[PBEsol ΔSCF on r2SCAN+rVV10 geometries] (111) face of TiN with NH filling all positions of the missing next nitrogen layer, surface N atom (bonded to H and 3 Ti, and to Ga of the adsorbate; 0.2 Å above the adsorbate-free surface's top heavy atom) beside the adsorbed product of the step N-H* + GaMe3 → N-GaMe2* + CH4, coverage 1.08 per nm² (remark: its lab check passed, but had no case like this; an idealized termination; the product may have lower forms): core-level N 1s binding energy (from the Fermi level, calibrated to one measured line) = 397.22 eV, core-level N 1s binding-energy shift (relative to the substrate's own line) = -0.21 eV
[HSE06 ΔSCF on r2SCAN+rVV10 geometries] α-cristobalite SiO2(101) with 4.9 single silanols per nm², N atom (in C2H6NSb; bonded to 2 C and Sb) of the adsorbed product of the step O-Sb(NMe2)2* + H → O-Sb(NMe2)* + HNMe2 (earlier: Sb(NMe2)3 binds at O-H and loses NMe2 as HNMe2), coverage 0.61 per nm² (remark: its lab check passed, but had no case like this; the product may have lower forms; less sure, as electrons probably drifted into a level that the hole pulls down): core-level N 1s binding energy (from the vacuum level of the adsorbate-free surface, calibrated to one measured line) = 403.68 eV
[HSE06 ΔSCF on r2SCAN+rVV10 geometries] hydroxylated (-111) surface of monoclinic ZrO2 with 4.5 bridging OH groups per nm², N atom (bonded to 2 C and Zr; one of 2 alike) of intact adsorbed Zr(NMe2)4, coverage 0.75 per nm² (remark: its lab check passed, but had no case like this; a bond of the surface opens): core-level N 1s binding energy (from the vacuum level of the adsorbate-free surface, calibrated to one measured line) = 402.28 eV
[r2SCAN ΔSCF on r2SCAN+rVV10 geometries] bare Cu(100), N atom (bonded to 2 C and Si, and to Cu of the surface) of intact adsorbed SiMe3(NMe2), coverage 0.99 per nm² (remark: its lab check passed, but had no case like this; the hole is probably overscreened in this small cell): core-level N 1s binding energy (from the Fermi level, calibrated to one measured line) = 399.27 eV